reaction Al(CH3)2Cl* → Al(CH3)2* + Cl* on Al-terminated γ-TiAl(110) precovered with 3.7 CH3CH(CH3)O per nm², 1.37 nm² cell
functional: harmonic transition-state theory on optB88-vdW//rev-vdW-DF2
remark: the same calculation in rev-vdW-DF2 missed its lab check on clean surfaces' barriers; an adsorbed state may be short-lived; the layer rearranges into a higher form than its reference, and a lower one may exist; the search may have missed a lower arrangement of the layer; no saddle, as the path falls straight to the products; may be too fast, as any rise to the separated fragments isn't counted
log10 of the forward rate constant in s⁻¹ (200 °C): 6.7
log10 of the forward rate constant in s⁻¹ (300 °C): 7.1
log10 of the forward rate constant in s⁻¹ (400 °C): 7.5

low-cristobalite SiO₂(101) (single-silanol coverage: 4.9 nm⁻²), band of the bend of OH bonded to Hf and Si (mixed with the Si-O stretch of OH bonded to Si; bend of OH bonded to Si; the higher in wavenumber of 2 such; 2 modes per cell) at the reacting site before the step Hf-O-H* + AlMe3 → Hf-O-AlMe2* + CH4 (earlier: HfCl4 binds at O-H and loses Cl as HCl, then H2O replaces the grafted group's Cl with OH, releasing HCl (three times)), 1.6 nm² cell
functional: DFT-PBEsol
remark: not checked against measurements; rough, from few k-points
infrared intensity (per cell, summed over both in-plane directions): 440 km/mol

amorphous In-Zn oxide (In:Zn = 5:1), O atom (bonded to 2 In and 2 Zn; 3.73 Å from the defect) at an O vacancy holding one H (charge -1; as H on metal; the missing O was bonded to 4 In; nearest metals In at 2.0 Å, In at 2.2 Å, In at 2.3 Å, In at 2.4 Å and Zn at 3.3 Å)
functional: LAK on r2SCAN geometries
remark: such values missed their lab check; a learned potential made the glass; it may ionize in a larger cell; metals trap two of the electrons, and in HSE06 such forms are almost never as stable as charge +1
quadrupole coupling C_Q of ¹⁷O: -1.54 MHz

polar orthorhombic (Pca21) HfO2 with Sc on 6.25% of the cation sites and compensating vacancies on 1.56% of the O sites, (111) film at -3% biaxial strain, one quasi-random Hf30Sc2O63 cell, uniform polarization reversal with oxygen crossing the cation planes, through Pbcm
functional: r2SCAN+rVV10
volume per cation site (at the transition state): 31.48 Å³
calculated band gap (at the transition state): 3.55 eV

polar orthorhombic (Pca21) ZrO2, (101) film at 0% biaxial strain, uniform polarization reversal with the polar and spacer layers swapping roles
functional: DFT (LDA)
remark: not checked against measurements
spontaneous polarization (half the charge switched along c): 56.4 μC/cm²

Si dangling bond (back-bonded to one Ge, one O and one Si) with added Cl near the interface between HfO₂/SiO₂ and Si₀.₅Ge₀.₅(001) strained to the Si lattice, 0.4 Å into the Si0.5Ge0.5 from interface 4, the lower (001) face of Si0.5Ge0.5 against SiO2
functional: DFT-HSE06
remark: one site in one model; the site was built around H, so may be tight; a lower structure may be missing; not checked against measurements
passivation reaction energy (negative if exothermic) exchanging atoms with Cl2 molecules (Fermi level at mid-gap of Si0.5Ge0.5): -3.05 eV
passivation reaction energy (negative if exothermic) from HCl, releasing 1/2 H2 (Fermi level at mid-gap of Si0.5Ge0.5): -2.07 eV

amorphous phase of In-Ga-Zn-O with 4:2:3 cation stoichiometry, Ga atom (with a share of the trapped electrons; neighbours O at 1.89, 1.93 and 1.94 Å; nearest metal Zn at 2.68 Å; 1.66 Å from the defect) at an O vacancy holding one H (charge -1; as H on metal; the missing O was bonded to 1 In, 1 Ga and 2 Zn; nearest metals Ga at 1.7 Å, Zn at 1.9 Å, Zn at 1.9 Å, In at 2.6 Å and Ga at 3.2 Å)
functional: DFT-r2SCAN
remark: a learned potential made the glass; metals trap two of the electrons, and in HSE06 such forms are almost never as stable as charge +1
gain of s electrons in the atom's sphere (relative to the same atom without the defect): 0.08

hexagonal La2O3 in P-3m1, Hf on La's site next to Hf on La's site, charge -1, spin 1/2, about C1 symmetry, nucleus: La with 7 O at 2.35 to 3.13 Å, 3.65 Å from the atom with the most spin
functional: r2SCAN on HSE06 geometries
remark: this charge is never the stable one; the cell is far too small for this state
net spin on the atom (in its Voronoi cell): 0.133 electrons

surface reaction OCHCH₂CO(ads) + O(ads) → OCCH₂CO(ads) + OH(ads) on Ir(100)
functional: optB88-vdW//rev-vdW-DF2
remark: the same calculation in rev-vdW-DF2 missed its lab check
activation barrier from the separately adsorbed reactants: 0.70 eV

isolated In adatom on Pd(111)
functional: DFT-PBEsol
remark: the same calculation in r2SCAN+rVV10 missed its lab check on barriers
hopping diffusion barrier in the easiest direction: 0.104 eV

β-gallium(III) oxide, C_O defect, threefold (two tetrahedral Ga neighbors) O site, charge -1, 1 unpaired electron, no free-carrier scattering, 1e20 defects/cm³
functional: r2SCAN + T-matrix and Boltzmann transport
remark: this method missed its lab check on dopants that give free carriers; the defect's scattering is probably a little low; leaves out scattering by the defect's spin or reorientation
mean phonon-defect scattering rate from the force-constant change alone (1.5 THz): 0.33 ns⁻¹
mean phonon-defect scattering rate from the force-constant change alone (2 THz): 1.4 ns⁻¹
mean phonon-defect scattering rate from the force-constant change alone (3 THz): 12 ns⁻¹
mean phonon-defect scattering rate from the force-constant change alone (4 THz): 38 ns⁻¹
mean phonon-defect scattering rate from the force-constant change alone (6 THz): 39 ns⁻¹

clean rhodium (111) surface, ordered monolayer of the amine C8H19N (R-NH2 → RNH2*, R = octyl), 5.36 molecules per nm², 1 per cell
functional: optB88-vdW on rev-vdW-DF2 geometries
remark: not checked against measurements; noisy by about 0.05 eV
work function of the uncoated surface: 5.46 eV

interstitial F at the Σ9 (221)[1-10] symmetric tilt grain boundary in fluorite CoSi2, 0.79 solute atoms per nm²
functional: PBEsol + Landauer transport
remark: the same calculation in r2SCAN missed its lab check on pure metals' clean boundaries; the solute changed the boundary's structure; may not be converged
specific resistance added to the clean boundary's: 0.56 fΩ m²

amorphous indium-gallium oxide (1:1 In:Ga), In atom (neighbours O at 2.12, 2.15, 2.19, 2.20 and 2.39 Å; H at 1.80 Å; nearest metal In at 3.27 Å; 1.8 Å from the defect) at interstitial H (charge -1; as H on metal; nearest metals In at 1.8 Å, In at 2.1 Å, In at 3.1 Å, Ga at 3.3 Å and Ga at 3.3 Å)
functional: DFT-r2SCAN
remark: such values missed their lab check, which had only other elements; a learned potential made the glass; usually not the lowest form at this charge; includes a lasting rearrangement of the glass
quadrupole coupling C_Q of ¹¹⁵In: 273 MHz
field-gradient asymmetry η: 0.75

HZO in No. 7, Ag_Hf defect, polar orthorhombic phase, Hf and Zr in alternate (001) planes, charge 0, spin 1/2, about C1 symmetry, nucleus: Ag with 5 O at 1.99 to 2.53 Å, part of the defect, 2.53 Å from the atom with the most spin
functional: DFT-HSE06
remark: transition-metal guests' couplings missed their lab check; the orbital term is left out, and may be large
axial ¹⁰⁷Ag hyperfine coupling b (A∥ = a + 2b): -3.70 MHz

a-HfO₂ with OH at 6.7 per nm², then fluorine-substituted (F for OH, 5.0 per nm²), recoil ejection of HfF from the surface, kick along the outward normal to the group HfF as a whole with ligands that it shared with its neighbours, which has 5 Hf-O and 1 F-Hf bonds to the surface and whose Hf lies 4.36 Å below the highest atom, 1.19 nm² cell at 0 K
functional: RPBE on r2SCAN geometries
remark: not checked against measurements; a learned potential made the glass
frozen-atom removal energy (to take neutral HfF far away with every atom frozen): 17.26 eV

the reaction SiCl4* → SiCl3* + Cl* on Ru/Si-terminated CsCl-type RuSi(110) precovered with 2.1 tmm per nm², 0.97 nm² cell, tmm: trimethylenemethane
functional: optB88-vdW//rev-vdW-DF2
remark: the same calculation in rev-vdW-DF2 missed its lab check on clean surfaces' barriers; DFT didn't follow the whole path; the clean surface's value is doubtful
energy of the transition state less that on the clean surface, both relative to the gas: -0.12 eV

tetragonal hafnium silicate in No. 141, Si_Hf–N_O, charge -2, spin 1/2, about C1 symmetry, nucleus: O with 1 Si at 1.60 Å and 1 Hf at 2.11 Å, 2.5 Å from the atom with the most spin
functional: DFT-HSE06
net p spin on the atom (in its PAW sphere): 0.026 electrons

am-Ta₂O₅ with a surface OH concentration of 4.7 per nm², N atom (in C9H24N3Zr; bonded to 2 C and Zr; N-C 1.45 Å, N-Zr 2.03 Å; one of 2 alike) of the adsorbed product of the step O-H* + Zr(NEtMe)4 → O-Zr(NEtMe)3* + HNEtMe, coverage 0.79 per nm²
functional: r2SCAN ΔSCF on r2SCAN+rVV10 geometries
remark: not checked against measurements; one small patch, and a learned potential made the glass; the surface is metastable, as it has a lower form; the product may have lower forms
core-level N 1s binding-energy shift (relative to N bonded to 2 C and Zr in gaseous Zr(NEtMe)4): -0.32 eV
initial-state part of the N 1s shift (relative to N bonded to 2 C and Zr in gaseous Zr(NEtMe)4): 0.49 eV
final-state (screening) part of the N 1s shift (relative to N bonded to 2 C and Zr in gaseous Zr(NEtMe)4): -0.81 eV

TiCpCl3 adsorbed on Si-terminated C54-TiSi2(111) precovered with 3.3 (Cp) per nm², 1.82 nm² cell
functional: RPBE//rev-vdW-DF2
remark: the same calculation in rev-vdW-DF2 missed its lab check on clean surfaces
adsorption energy (negative if bound): 0.81 eV

isolated B adatom on Au(111)
functional: transition-state theory on r2SCAN+rVV10
remark: this method missed its lab check on barriers
rate per path of hopping in the easiest direction (25 °C): 3e+10 s⁻¹
rate per path of hopping in the easiest direction (100 °C): 1.1e+11 s⁻¹
rate per path of hopping in the easiest direction (250 °C): 4.6e+11 s⁻¹

Mo2C in Pbcn, interstitial N, another low site, N next to 6 Mo and 2 C, 2.07 Å from the nearest ideal Mo site
functional: PBEsol on rescaled r2SCAN geometries
remark: not checked against measurements; the lowest interstitial has a host atom off its site, which may take a high barrier to reach
relative energy (above r2SCAN's most stable site, which has N next to 6 Mo and 1 C, host C displaced off the lattice sites; without zero-point energy): 0.09 eV

O_i defect in amorphous In-Ga-Zn oxide, cation ratio In:Ga:Zn = 3:1:1, at a site where it rests at charge 0 as a peroxide ion, with O bonded to In at 2.23 Å, In at 2.26 Å, and O bonded to In at 2.08 Å, Ga at 2.14 Å
functional: HSE06 (relaxed in HSE06)
remark: a learned potential made the glass; not checked against measurements, and a related check on crystals missed; the RPA puts such levels lower in energy; one site in one model; includes a lasting rearrangement of the glass
transition level below conduction band (0/-2): 0.50 eV

4H-silicon carbide in No. 186, Hᵢ–Si_C, on the quasi-cubic site of C, net spin 0 μB at charge +1 and 1 μB at charge 0, in a metastable form at charge 0
functional: HISS
remark: one charge is never the lowest (negative U); such barriers missed their lab check, and real ones can be far lower
Marcus capture barrier (electron capture at charge +1): 0.03 eV
classical capture barrier from the configuration-coordinate curves (hole capture at charge 0): 1.57 eV
Marcus capture barrier (hole capture at charge 0): 0.95 eV